{"formula": "ordered Si₀.₅Ge₀.₅", "sg": "No. 40", "case": "-1.6% uniaxial strain along [100]", "xc": "r2SCAN", "lowest optical-branch frequency at the BZ center (negative for an imaginary mode) [1/cm]": 71.98}
{"formula": "H₂HgO₄Sn", "sg": "No. 26", "case": "-1% biaxial strain in the (001) plane", "xc": "PBEsol", "strain energy per atom [meV per atom]": 1.383, "⟨σ∥⟩ (tension positive) [GPa]": -1.745}